## AlPSe [P21/m]
MS2 results
remark: doubtful: it includes the strain energy of another functional's geometry
energy of formation: -0.57 eV per atom

## Co2Cu4Al5In3 [C2]
DFT (r2SCAN) results
remark: doubtful: it includes the strain energy of another functional's geometry
energy of formation: -0.15 eV per atom